DFT results

Within RPBE, bcc Mo Σ5 (001) twist grain boundary containing N (solute concentration at the boundary of 1 atom/0.99 nm²) (remark: only its sign in r2SCAN was checked against measurements) is found to have a Rice-Wang embrittlement energy per solute atom, signed negative for embrittlers and positive for cohesion enhancers, solute at its lowest-energy site on either fracture surface of -0.50 eV.

Within PBEsol, Cu on the Si site at the coincidence interface between tetragonal MoSi2(110) and Ti-terminated TiN(111) (areal solute density 1/0.71 nm⁻², commensurate 4:9 surface cells, θ = 0.1°, ε(TiN) = 0.9%, 0.6%) (remark: the same calculation in r2SCAN missed its lab check; an idealized interface, with no sites tried inside the TiN; the conductor would break within itself first) is found to have a ΔW_sep per solute atom (Rice-Wang), solute on the MoSi2 fracture surface, negative for embrittlement of -0.53 eV.

Si-segregated Mo(001)/TiN(001) coincidence interface (areal solute density 1/0.79 nm⁻², commensurate 8:9 surface cells, θ = 45°, ε(TiN) = -0.7%, -0.7%) was studied in RPBE (remark: the same calculation in r2SCAN missed its lab check; an idealized interface, with no sites tried inside the TiN), where its ΔW_sep per solute atom (Rice-Wang), solute on the TiN fracture surface, negative for embrittlement equals 2.95 eV.

S substituting for Si at the coincidence interface of C54 TiSi2(001) with bcc Ta(110) (one impurity atom per 1.18 nm², supercell of 6:15 surface unit cells, 10.7° in-plane rotation, 1.6% and 0.2% strain applied to tantalum, indexed with a < b < c) was studied in PBEsol (remark: the same calculation in r2SCAN missed its lab check; an idealized interface, with no sites tried inside the Ta; the conductor would break within itself first), where its free-surface minus interface segregation energy per solute atom (Rice-Wang, negative = embrittling), with the solute on the Ta fracture surface equals -1.11 eV.

S at the coincidence interface of Rh(111) with β-Si3N4(0001) (one solute atom per 1.56 nm², matched at 25:3 surface cells, rotated by 30°, Si3N4 strained by 2% and 2%) was studied in RPBE (remark: the same calculation in r2SCAN missed its lab check; an idealized interface, with no sites tried inside the Si3N4), where its free-surface minus interface segregation energy per solute atom (Rice-Wang, negative = embrittling), with the solute on the Rh fracture surface equals -1.45 eV.

hcp-Ru STGB (11-24)[1-100] with Al solute (solute concentration at the boundary of 1 atom/0.65 nm²) was studied in PBEsol (remark: only its sign in r2SCAN was checked against measurements), where its Rice-Wang embrittlement energy per solute atom, signed negative for embrittlers and positive for cohesion enhancers, solute at its lowest-energy site on either fracture surface equals -1.06 eV.

Within r2SCAN, Si on the Ru site at the coincidence interface between RuAl(110) and Ti-terminated TiN(111) (areal solute density 1/1.64 nm⁻², commensurate 13:21 surface cells, θ = 11.3°, ε(TiN) = 1.7%, -1.2%) (remark: this method missed its lab check; an idealized interface, with no sites tried inside the TiN; the conductor would break within itself first) is found to have a ΔW_sep per solute atom (Rice-Wang), solute on the TiN fracture surface, negative for embrittlement of 0.03 eV and a solute effect on work of separation, ΔW_sep per unit area, solute on the TiN cleavage surface of 0.00 J m⁻².

Within PBEsol, grain-boundary C in fcc Cu (Σ19 symmetric tilt, (331) plane, [1-10] axis) (solute concentration at the boundary of 1 atom/1.11 nm²) (remark: only its sign in r2SCAN was checked against measurements) is found to have a Rice-Wang embrittlement energy per solute atom, signed negative for embrittlers and positive for cohesion enhancers, solute at its lowest-energy site on either fracture surface of 0.37 eV.